Crystal, Case, Functional, Remark, Result
H-Si(100)(2×1) with one Si-H bond on each dimer atom, "recoil ejection of SiH from the surface, kick 50° from the outward normal at a random open azimuth to the group SiH as a whole, which has 3 Si-Si bonds to the surface and whose Si lies 1.39 Å below the highest atom, 1.18 nm² cell at 0 K, one trajectory after a recoil of 10.14 eV, the departing fragment being the kicked atoms with any ligands that hung on them, less any that have broken away", r2SCAN molecular dynamics, -, "restoring force acting on the outgoing fragment, t = 155.13 fs -0.99 eV/Å; restoring force acting on the outgoing fragment, t = 259.48 fs -0.30 eV/Å"
bare α-Al2O3(0001) treated so that O is replaced by 2 Cl (2.9 per nm²), "recoil ejection of AlCl from the surface, kick along the outward normal to the group fragment of 1 Al and 1 Cl as a whole, which has 2 Al-O and 2 Al-Cl bonds to the surface and whose Al lies 1.64 Å below the highest atom, 1.37 nm² cell at 0 K, one trajectory after a recoil of 9.496 eV, the departing fragment being the kicked atoms with any ligands that hung on them, less any that have broken away", r2SCAN molecular dynamics, "may be off, as the trajectory didn't conserve energy well", "restoring force acting on the outgoing fragment, t = 9.61 fs 4.51 eV/Å; restoring force acting on the outgoing fragment, t = 21.25 fs 3.76 eV/Å; restoring force acting on the outgoing fragment, t = 34.69 fs 2.09 eV/Å; restoring force acting on the outgoing fragment, t = 48.77 fs 1.53 eV/Å; restoring force acting on the outgoing fragment, t = 64.82 fs 1.29 eV/Å; restoring force acting on the outgoing fragment, t = 84.37 fs 1.07 eV/Å"
HBr-modified a-HfO2 (7.5 HBr per nm² added to the bare surface), "recoil ejection of HfBr3 from the surface, HfBr3 launched outward along the surface normal with 3.584 eV, all its atoms at one velocity, 2 Hf-Br and 1 Hf-O surface bonds, Hf 1.29 Å below the highest atom, 1.19 nm² cell at 0 K, single run, the outgoing fragment being the kicked atoms with any ligands still hanging on, minus any that broke away", r2SCAN molecular dynamics, "may be off, as the trajectory didn't conserve energy well; a learned potential made the glass", "restoring force acting on the outgoing fragment, t = 41.8 fs 2.38 eV/Å; restoring force acting on the outgoing fragment, t = 91.3 fs 2.26 eV/Å; restoring force acting on the outgoing fragment, t = 154.3 fs 1.77 eV/Å; restoring force acting on the outgoing fragment, t = 235.3 fs -0.09 eV/Å; restoring force acting on the outgoing fragment, t = 329.8 fs -0.22 eV/Å; restoring force acting on the outgoing fragment, t = 424.3 fs 0.38 eV/Å"
"NH2/NH-terminated a-Si3N4, reconstructed, then dosed with HCl at 6.9 nm⁻²", "recoil ejection of SiCl2 from the surface, 28.07 eV recoil of SiCl2 as a whole along the outward surface normal, 2 Si-N bonds to the surface, Si 4.09 Å below the highest atom, 1.16 nm² cell, 0 K, single trajectory, departing fragment = kicked atoms plus any ligands still attached, minus any atoms that broke away", r2SCAN molecular dynamics, a learned potential made the glass, "restoring force acting on the outgoing fragment, t = 7.3 fs 6.55 eV/Å; restoring force acting on the outgoing fragment, t = 14.65 fs 7.36 eV/Å; restoring force acting on the outgoing fragment, t = 22.08 fs 6.95 eV/Å; restoring force acting on the outgoing fragment, t = 31.04 fs 4.14 eV/Å; restoring force acting on the outgoing fragment, t = 40.45 fs 3.28 eV/Å; restoring force acting on the outgoing fragment, t = 50.54 fs 2.90 eV/Å"